First-principles data

Task: estimate the GGA-PBEsol result for AcZn2PN4 [I-42m] (ε_biax = +2.25% in the (100) plane) (remark: without LO-TO splitting).
Answer: highest Γ-point phonon frequency 827 cm-1

Task: estimate the PET-OMAD-S (machine-learned potential) result for Hf2TaIrO8 [Cmm2] (remark: without LO-TO splitting).
Answer: highest Γ-point phonon frequency 784 cm-1

Task: estimate the MACE-MPA-0 (machine-learned potential) result for CaF2-type nickel disilicide (applied [110]–[001] shear of +2.25%) (remark: without LO-TO splitting).
Answer: highest Γ-point phonon frequency 277 cm-1

Task: estimate the SG4 result for Sn2Ge7Si3 [P3m1] (applied [1-100]–[11-20] shear of +1.5%) (remark: without LO-TO splitting).
Answer: highest Γ-point phonon frequency 445 cm-1

Task: estimate the N12 result for ScGa2AlN4 [Pmm2] (remark: without LO-TO splitting).
Answer: highest Γ-point phonon frequency 730 cm-1

Q: What does GGA-PBEsol give for CdHg2Mg2Te5 [R3m] (remark: without LO-TO splitting)?
A: The highest Γ-point phonon frequency is 264 cm-1.

Q: What does r²SCAN give for Li2In2STe3 [C2] (remark: without LO-TO splitting)?
A: The highest Γ-point phonon frequency is 356 cm-1.

Task: estimate the HSE result for MgRh2NiC [P4/mmm] (remark: without LO-TO splitting).
Answer: highest Γ-point phonon frequency 482 cm-1